Calculated properties

an isolated pair of neutral Se and Au atoms (lowest electronic state found, head-on collision, by centre-of-mass energy) was studied in scalar-relativistic LDA (remark: not checked against measurements), where its distance of closest approach (at 1000 eV) equals 0.690 Å and its distance of closest approach (at 3000 eV) equals 0.508 Å.

Within HSE06 hybrid DFT, a N interstitial defect in baddeleyite-type HfO₂ (spin-1/2 center with charge 0 and roughly C1 symmetry) is found to have a net spin on all the Hf atoms of -0.01 electrons, a net spin on all the N atoms of 0.71 electrons and a net spin on all the O atoms of 0.30 electrons.